Compound  Symmetry  Case  Method  Remark  Result
asymmetric CSL boundary of fcc Rh with an O interstitial, Σ75, 52.2°, (3 -4 0)/(2 -11 10)  -  site ranked 116 of 164 from the most stable by a learned potential, 0.92 solute atoms per nm²  r2SCAN meta-GGA  not checked against measurements  binding energy relative to the solute's most stable bulk Rh site, negative when bound -0.37 eV
SiH2I2 on clean NiSi(010) (Pnma setting, b the shortest axis)  -  coverage 0.89 per nm², intact  r2SCAN+rVV10  not checked against measurements; partly dissociated, with a bond stretched by over 18%; the thin slab distorts; the surface is metastable, as it has a lower form; at best metastable, as a reacted form is lower in r2SCAN+rVV10  binding energy to the surface (negative if bound) -2.45 eV
interstitial Sb atom in organosilicate glass (SiCOH) with 25% CH2 bridges  -  mean over cells' lowest sites  PBEsol on r2SCAN geometries  not checked against measurements; the glass is a bond-switching model; inside a band  trap level E_t − E_v (3+/2+) -0.59 eV; trap level E_t − E_v (2+/+) -0.27 eV
amorphous InGaZnO4 with a low mass density of 4.75 g cm⁻³  -  In atom (bonded to 4 O; 2.60 Å from the defect) at interstitial H (charge +1; as a hydroxyl; nearest metals In at 2.5 Å, In at 2.6 Å, In at 2.7 Å, Zn at 2.9 Å and Ga at 3.2 Å)  HSE06 on r2SCAN geometries  such values missed their lab check, which had only other elements; a learned potential made the glass  QCC C_Q for In-115 349 MHz
(101)-oriented alpha-cristobalite SiO2 with 4.9 Q3 Si-OH surface sites per nm²  -  band of the O-H stretch of OH bonded to Si (2 modes per cell) at the reacting site before the step O-H* + Mo(NtBu)2(NMe2)2 → O-Mo(NtBu)2(NMe2)* + HNMe2, 1.6 nm² cell  DFT (PBEsol)  not checked against measurements; rough, from few k-points  integrated IR absorption intensity per cell, summed over both in-plane polarisations 790 km/mol
Ti2PbC  P63/mmc  r2SCAN structure  LAK  -  Sharvin conductance per unit area through the (0001) plane 0.278 ×10¹⁵ S/m²; Sharvin conductance per unit area through the (10-10) plane 0.706 ×10¹⁵ S/m²; Sharvin conductance per unit area through the (11-20) plane 0.702 ×10¹⁵ S/m²; Sharvin conductance per unit area through the (10-11) plane 0.699 ×10¹⁵ S/m²
Cl-passivated Si(001)-(2×1)  -  neutral N atom on Si's site, 2.36 nm² cell  RPBE//r2SCAN+rVV10  r2SCAN+rVV10 missed its lab check; includes a rearrangement of the surface  segregation energy to the 3rd atomic layer from the 9th, between the dimer rows (negative = energetically favored) 0.18 eV; segregation energy from the ninth to the third atomic layer (under a dimer row), negative if favourable -0.45 eV; segregation energy to the 4th atomic layer from the 9th, between the dimer rows (negative = energetically favored) 0.14 eV; E_seg(9→4), site below a dimer row, negative = favourable -0.27 eV; layer-9-to-layer-6 segregation energy, negative values favour segregation 0.01 eV
TiO2:Ba,H (rutile, 1 Ba_Ti + 2 H_i in 16 f.u.)  -  lowest arrangement found, stress-free, space group P1, the ideal rutile cell's axes a ≤ b, single domain at 0 K and fixed strain  DFT-LDA  the same calculation in r2SCAN+rVV10 missed its lab check; the rutile cell is partly reconstructed; the rutile cell can't hold a distortion that may lower it; the cell is polar, so this may be a frozen ferroelectric's response; undoped rutile TiO2 comes out much too soft  differential permittivity along c averaged over fields from −1 to +1 MV/cm 120; electric polarisation induced by a 1 MV/cm field in the less polarisable sense of the c axis 10.39 μC/cm2; dielectric energy density at 1 MV/cm along the stiffer of the ±c directions 5.15 J/cm³; induced polarization P_ind at E = 1 MV/cm (along c, softer polarity) 10.64 μC/cm2; electrostatic energy density stored under a field of 1 MV/cm applied in the softer sense of the c axis 5.31 J/cm³
hydroxylated cubic bixbyite In2O3(111) (initial bridging OH density 3.4 nm⁻²) at an adsorbed HCl coverage of 2.3 nm⁻²  -  1.78 nm² cell  r2SCAN+rVV10  a rebuilt layer, which a real surface needn't reach; from a provisional projection  baseline mean ICOHP per surviving In–O back bond, prior to modification, surface In that goes on to bond 1 added Cl -3.56 eV; mean ICOHP per intact In–O back bond in the modified surface, surface In carrying 1 added Cl -3.45 eV
(OH + H)/Si0.5Ge0.5(100) (one Si–OH and one Ge–H per dimer, alternate sides of the row)  -  etch step (*Ge)2(*GeH)Si(OH) + HF(g) + HF(g) → (*Ge)2(*GeH)SiF + HF(g) + H2O(g) (HF replacing OH, with a second HF as the proton's relay), at the Si that starts bonded to O at 1.66, Ge at 2.39, Ge at 2.39 and Ge at 2.46 Å, whose 1.66 Å bond breaks, 1.22 nm² cell  r2SCAN+rVV10  its k-points omit Γ, so the gap may be too wide; one random arrangement of the alloy  E_LUMO − E_vac of the slab (after the step, any gaseous product desorbed) -3.44 eV
HfO2:Ba (Pca2₁, 3.12% cation-site substitution, 1.56% of O sites vacant for charge balance)  -  (111) film at +1% biaxial strain, one quasi-random Hf31BaO63 cell, uniform polarization reversal with oxygen crossing the cation planes, through Pbcm  DFT-LDA  not checked against measurements  ferroelectric switching barrier 161.9 meV per formula unit; energy offset of the reversed-polarization state from the starting state, without dopant migration 1.6 meV per formula unit; spontaneous polarization P_s (half the switched charge along c) 65.9 μC/cm2
gas-phase negative ion formation via e⁻ + WHF4 → WHF3 + F⁻  -  -  B2GP-PLYP-D3(BJ)//ωB97X-D3(BJ)  not checked against measurements  thermochemical threshold E_th(0 K) 1.57 eV
InAs (F-43m) with Si on 6.25% of the As sites (1.1×10²¹ cm⁻³)  -  periodic array of neutral dopants, at the undoped r2SCAN+rVV10 lattice, no spin-orbit coupling  r2SCAN meta-GGA  not checked against measurements  Fermi level depth below the valence band maximum (undoped host, rigid-band approximation, same hole concentration) 0.282 eV; N(E_F) of the undoped host with rigid bands at the same hole concentration 6.3e+21 per eV per cm³
interstitial H2 in amorphous InGaZnO_x (In:Ga:Zn = 4:2:3)  -  -  DD-PBE0  a learned potential made the glass; not checked against measurements  standard deviation across sites next to voids of the minimum single-hop activation energy for H2 → M–H + OH (q = 0) 0.08 eV; standard deviation σ over sites neighbouring voids of the smallest energy barrier for H2 to reach another site in one jump in the 0 charge state 0.71 eV
W(110) (clean surface)  -  reaction HfCl4 → HfCl3* + Cl* at a full inhibitor layer of trimethylamine (bound by NMe3 → C3H8N* + ½ H2; 3.4 per nm²), 1.48 nm² cell  r2SCAN+rVV10  not checked against measurements; the inhibitors move aside, over an unknown barrier  E(adsorbed products) − E(separated reactants) -1.08 eV
alpha-Al2O3  R-3c  interstitial Ru, net spin 2 μB at charge 0 and 1 μB at charge -1  HISS  the spin is unsure; a lower electronic state was found; one charge is never the lowest (negative U); one vibration describes it poorly; such values missed their lab check  HR factor, q = 0, starting at the q = -1 geometry 87; accepting-mode phonon energy ħΩ for charge state 0, along the 0/-1 configuration coordinate 26 meV; accepting-mode phonon energy ħΩ for charge state -1, along the 0/-1 configuration coordinate 29 meV; free-to-bound emission linewidth at 0 K (hole capture in charge state -1) 0.56 eV